First-principles data

[DFT (r2SCAN)] Zn2Ga3Al3 (Immm): enthalpy of formation = 0.08 eV/atom
[optB88-vdW] Rb5CuSb2 (R-3m): enthalpy of formation = -0.48 eV/atom
[DFT (r2SCAN)] Ba6Mg2In (Fmmm): enthalpy of formation = -0.17 eV/atom
[r²SCAN+rVV10] Ti3V3Pt2 (R32): enthalpy of formation = -0.61 eV/atom
[r²SCAN+D3(BJ)-ATM] Ba4N2HBr (R-3m): enthalpy of formation = -1.13 eV/atom
[vdW-DF-cx] GeSe2 (P4_12_12) (remark: doubtful: it includes the strain energy of another functional's geometry): enthalpy of formation = -0.13 eV/atom [observed: GeSe2 (phase not stated): formation enthalpy -93.2 kJ/mol, or -0.322 eV/atom (single crystal, 298.15 K, mean of two discrepant calorimetric methods, uncertainty 12 kJ/mol, fluorine combustion)]
[DFT-PBEsol] PbTi3O7 (P2_1/m): enthalpy of formation = -2.83 eV/atom
[DFT-PBEsol] K2BiSbS2Se2 (Cm): enthalpy of formation = -0.75 eV/atom
[vdW-DF3-opt1] Y2IrIn (P4/mmm) (remark: doubtful: it includes the strain energy of another functional's geometry): enthalpy of formation = -0.71 eV/atom
[PET-MAD-S 1.6 (machine-learned potential)] Sc3Zn2Ga (P-3m1): enthalpy of formation = -0.52 eV/atom
[vdW-DF3-opt1] Y5Sc4In4 (I4/m) (remark: doubtful: it includes the strain energy of another functional's geometry): enthalpy of formation = -0.36 eV/atom
[PET-OMAD-S (machine-learned potential)] Rh3Pt5 (I4/mmm): enthalpy of formation = -0.02 eV/atom
[r²SCAN+D3(BJ)+SOC] Mg4La2PtPd (Amm2) (remark: doubtful: it includes the strain energy of another functional's geometry): enthalpy of formation = -0.62 eV/atom
[DFT (r2SCAN)] Cu3AgGa2Al2Te8 (C2): enthalpy of formation = -0.37 eV/atom
[BLYP] HfZr5Cu10 (I4/mmm) (remark: doubtful: it includes the strain energy of another functional's geometry): enthalpy of formation = -0.12 eV/atom
[DFT-PBEsol] CaHe2ZrF6 (Fm-3m): enthalpy of formation = -3.07 eV/atom